Calculated properties

Compound; Space group; Theory; Result
Cu3MnGa2Se6; Fdd2; r2SCAN; "n(Cu 3d) per atom summed over filled states 9.7; Cu 3d-band center vs. E_F (occupied states) -1.93 eV; n(Mn 3d) per atom summed over filled states 5.3; Mn 3d-band center vs. E_F (occupied states) -3.09 eV; n(Ga 4s) per atom summed over filled states 1.1; Ga 4s-band center vs. E_F (occupied states) -7.66 eV"
NiVO4; Cm, no. 8; r²SCAN+U; "n(Ni 3d) per atom summed over filled states 8.0; mean energy of the filled nickel 3d states measured from the valence band edge -3.47 eV; n(V 3d) per atom summed over filled states 2.8; mean energy of the filled vanadium 3d states measured from the valence band edge -3.86 eV; n(O 2p) per atom summed over filled states 4.8; mean energy of the filled oxygen 2p states measured from the valence band edge -3.12 eV"
Sc2ZrSn; P4/mmm, no. 123; r2SCAN; "n(Sc 3d) per atom summed over filled states 1.8; Sc 3d-band center vs. E_F (occupied states) -1.44 eV; n(Zr 4d) per atom summed over filled states 3.2; Zr 4d-band center vs. E_F (occupied states) -1.58 eV; n(Sn 5s) per atom summed over filled states 1.4; Sn 5s-band center vs. E_F (occupied states) -8.08 eV"
ErZnSn2; P4/nmm; r2SCAN; "n(Er 5d) per atom summed over filled states 2.5; Er 5d-band center vs. E_F (occupied states) -2.45 eV; n(Zn 3d) per atom summed over filled states 10; Zn 3d-band center vs. E_F (occupied states) -7.79 eV; n(Sn 5s) per atom summed over filled states 1.5; Sn 5s-band center vs. E_F (occupied states) -7.42 eV"
Y2NiRuAl; Imm2, no. 44; r2SCAN; "n(Y 4d) per atom summed over filled states 2.0; Y 4d-band center vs. E_F (occupied states) -2.23 eV; n(Ni 3d) per atom summed over filled states 8.9; Ni 3d-band center vs. E_F (occupied states) -1.93 eV; n(Ru 4d) per atom summed over filled states 7.6; Ru 4d-band center vs. E_F (occupied states) -2.05 eV"
TaCo4Al5; P4/mmm, no. 123; r2SCAN; "n(Ta 5d) per atom summed over filled states 4.2; Ta 5d-band center vs. E_F (occupied states) -2.42 eV; n(Co 3d) per atom summed over filled states 8.1; Co 3d-band center vs. E_F (occupied states) -1.98 eV; n(Al 3p) per atom summed over filled states 2.3; Al 3p-band center vs. E_F (occupied states) -4.27 eV"
KTlZrBr6; P-31c, no. 163; r²SCAN+rVV10; "n(Br 4p) per atom summed over filled states 5.4; mean energy of the filled bromine 4p states measured from the valence band edge -1.52 eV"
LiAlP4O12; Pbcn; r2SCAN; "n(Al 3p) per atom summed over filled states 0.7; mean energy of the filled aluminum 3p states measured from the valence band edge -5.31 eV; n(P 3p) per atom summed over filled states 1.1; mean energy of the filled phosphorus 3p states measured from the valence band edge -5.64 eV; n(O 2p) per atom summed over filled states 5.0; mean energy of the filled oxygen 2p states measured from the valence band edge -2.82 eV"